SF6 adsorbed on OH-terminated amorphous HfO2 (6.7 OH nm⁻²), 0.84 intact molecules per nm² by r2SCAN+rVV10 (remark: one small patch, and a learned potential made the glass) -> min. d(F–Hf), adsorbate F to surface Hf 2.95 Å, largest Δr(S–F) upon adsorption 0.012 Å